compound	symmetry	case	theory	remark	result
InAl4P5	Cm	Si substituting for In, 1 in 5	HSE06	-	calculated widest gap near the Fermi level 2.178 eV; calculated gap between filled and empty levels 0.000 eV
RuCo2NiAl4	P4/mmm	-	PBEsol	-	lattice constant a 5.727 Å; lattice constant c 2.912 Å; density 6.704 g/cm³; mean distance to the nearest neighbour 2.490 Å; mean distance from Ni to its 8 nearest neighbours 2.487 Å
tetragonal Rb2ReFCl5	I4mm	V_Re^{×} defect, 36-atom simulation cell, with respect to the elemental phases	HSE06	doubtful: it includes the strain energy of another functional's geometry	formation energy 9.41 eV
rhombohedral TlSnCl3	R-3	Ga_Sn defect, 1 of 6 replaced	LDA	doubtful: it includes the strain energy of another functional's geometry	substitution energy 1.06 eV
orthorhombic Ga2Al2BN5	Imm2	Si_N defect (site 1 of 5), 10% Si-doped	r2SCAN	-	lattice constant a 3.055 Å; lattice constant b 3.053 Å; lattice constant c 22.91 Å; mean distance from the doped site to its 4 nearest neighbours 2.228 Å; change in volume per atom 8.976 %
VIrRh4	Cmmm	-	PBEsol	-	density of states within about 0.4 eV of the Fermi level 0.834 states/eV per atom; shear modulus (Hill average) 176.6 GPa; Young's modulus (Hill average) 442.9 GPa; Poisson's ratio (Hill average) 0.254; longitudinal speed of sound in a polycrystal 6.297 km/s; transverse speed of sound in a polycrystal 3.617 km/s
Ta5Mn4Fe	P4/mmm	(101) surface, 8.9 Å film	HSE06	-	density of states within about 0.2 eV of the Fermi level 0.358 states/eV per atom; spin polarisation near the Fermi level 11.63 %; largest spin moment on one atom 4.253 μB
(100) tetragonal NbW surface	P4/nmm	11.3-Å-thick slab	r2SCAN	-	surface energy 2.84 J/m²
(010) monoclinic Zr2Mo3Si4 surface	P2_1/c	13.4-Å-thick slab	r2SCAN	-	mean distance to the nearest neighbour 2.530 Å; distance between the film's outermost nuclei 12.08 Å; shortest distance between two atoms 2.378 Å
cubic ZrAuZn2	Fm-3m	-	PET-OMAD-S (machine-learned potential)	-	shear modulus (Hill average) 42.67 GPa; Young's modulus (Hill average) 115.2 GPa; elastic constant C11 165.9 GPa; elastic constant C12 108.5 GPa; elastic constant C44 55.70 GPa; Poisson's ratio (Hill average) 0.350
(11-20) hexagonal Mn4AuC2As surface	P-6m2	4.4-Å-thick slab	HSE12s	doubtful	work function 4.60 eV
CaSO4	P6422	Y substituting for Ca, 1 in 6	PBEsol	-	substitution energy 2.25 eV
(100) tetragonal LaPd7As2 surface	I4/mmm	6.2-Å-thick slab	HSE06	-	calculated band gap 0.00 eV
(101) tetragonal CuAlSe2 surface	P4_2/m	8.3-Å-thick slab	HSE12	-	electron affinity 3.35 eV
tetragonal YRu2Ga2C	P4/mmm	Ag_Ru defect, 1 of 8 replaced	r2SCAN+rVV10	-	substitution energy 2.74 eV
Ti5Al2C3	R-3m	Ge substituting for Al, 1 in 8	vdW-DF2	-	density of states within about 0.4 eV of the Fermi level 0.359 states/eV per atom